formula; functional; remark; reaction energy (each species adsorbed separately) [eV]
surface reaction CCHCHCHC(ads) + O(ads) → CCHCHCC(ads) + OH(ads) on Mo(110); r2SCAN+rVV10//rev-vdW-DF2; not checked against measurements; 0.68
the reaction cyclo[C(CHCH3)CHCHCHCHCH]* + O* → cyclo[C(CHCH2)CHCHCHCHCH]* + OH* on Ru(10-11); rev-vdW-DF2; not checked against measurements; 0.04